First-principles data

When the Sr$_\text{Hf}$–F$_\text{O}$ complex in polar orthorhombic hafnium(IV) oxide (Pca2$_1$) (charge 0, spin 1/2, on the O site with 3 Hf at a mean 2.10 Å, about C1 symmetry, nucleus: Hf with 7 O at 2.01 to 2.33 Å, 2.08 Å from the atom with the most spin) is calculated with PBEsol on HSE06 geometries (remark: this charge is never the stable one; the electron may be partly the host's own; the isotropic part lacks core polarization), the isotropic ¹⁷⁷Hf hyperfine coupling a is -17.0 MHz and the axial ¹⁷⁷Hf hyperfine coupling b (A∥ = a + 2b) is -0.73 MHz.
When Mn$_\text{Hf}$ in zircon-type hafnium(IV) silicate (charge 0, spin 3/2, about C2v symmetry, nucleus: Hf with 8 O at 2.09 to 2.27 Å, 3.47 Å from the atom with the most spin, mean of 2 alike) is calculated with DD-PBE0 on HSE06 geometries (remark: hardly checked against measurements for such a metal; the isotropic part lacks core polarization), the isotropic ¹⁷⁷Hf hyperfine coupling a is 2.41 MHz and the axial ¹⁷⁷Hf hyperfine coupling b (A∥ = a + 2b) is 0.21 MHz.